Within r2SCAN+rVV10, V3SbO10 (P4/n, #85) is found to have a density of 4.47 g/cm^3, an E_hull (compound itself excluded from the hull) of 61 meV per atom and a cohesion energy of 5.49 eV per atom. Within PBEsol, Ba2Re2O9 (P212121, #19) is found to have a density of 7.04 g/cm^3 and an E_hull (compound itself excluded from the hull) of -22 meV per atom. BaPbMnReO6 (Imm2, #44) was studied in r2SCAN, where its density equals 8.30 g/cm^3 and its cohesion energy equals 5.32 eV per atom. Al6As4O15 (C2/c) was studied in r2SCAN, where its density equals 3.61 g/cm^3 and its cohesion energy equals 5.49 eV per atom.